Crystal  Case  Method  Remark  Binding energy E<sub>b</sub> of the hafnium 4f7/2 level with respect to the vacuum level of the surface without adsorbates (calibrated to one measured line) [eV]
pristine (001) facet of m-HfO<sub>2</sub>  surface Hf atom (bonded to 5 O, and to O of the adsorbate; 0.8 Å below the adsorbate-free surface's top heavy atom) beside intact adsorbed MeOH, adsorbate coverage of 0.95 per nm²  PBEsol ΔSCF on r2SCAN+rVV10 geometries  its lab check passed, but had no case like this; the surface is metastable, as it has a lower form; its calibration, in a metal, may not carry over; at best metastable, as a reacted form is lower; less sure for a transition metal in a compound  21.88
(101) face of alpha-cristobalite SiO<sub>2</sub> carrying 4.9 hydroxyls per square nanometre as single silanols  Hf atom (in C9H23HfN3; bonded to 3 N, and to 2 O of the surface) of the adsorbed product of the step O-Hf(NEtMe)3* + H → O-Hf(NEtMe)2(NMeCHMe)* + H2 (earlier: Hf(NEtMe)4 binds at O-H and loses NEtMe as HNEtMe), adsorbate coverage of 0.61 per nm²  HSE06 ΔSCF on r2SCAN+rVV10 geometries  its lab check passed, but had no case like this; its calibration, in a metal, may not carry over; the product may have lower forms; less sure for a transition metal in a compound  20.58